When a Sr vacancy (V_Sr) in cubic Sr6ZrO8 [Fm-3m, #225] is calculated with r2SCAN with HSE06 band edges, the E(-1/-2) - E_VBM is 1.55 eV and the E_CBM - E(-1/-2) is 3.75 eV. We ran hybrid DFT (HSE06) on N on O's site in W2O3(PO4)2 [Pnma] (site 4c at 0.49 0.25 0.11) and found that its E(+3/+2) - E_VBM is 0.82 eV, its E_CBM - E(+3/+2) is 3.14 eV, its E(+2/+1) - E_VBM is 1.95 eV, its E_CBM - E(+2/+1) is 2.01 eV, its E(+1/-1) - E_VBM is 2.19 eV and its E_CBM - E(+1/-1) is 1.77 eV. When a Ga vacancy (V_Ga) in tetragonal ZnGa2GeN4 [I-42m, #121] is calculated with hybrid DFT (HSE06), the E(-2/-3) - E_VBM is 2.34 eV and the E_CBM - E(-2/-3) is 0.65 eV. When Ca vacancy in Ca3SnTe4 [P4/mmm] (site 1a at 0 0 0) is calculated with hybrid DFT (HSE06), the E(0/-1) - E_VBM is 0.00 eV, the E_CBM - E(0/-1) is 0.97 eV, the E(-1/-2) - E_VBM is 0.00 eV and the E_CBM - E(-1/-2) is 0.97 eV.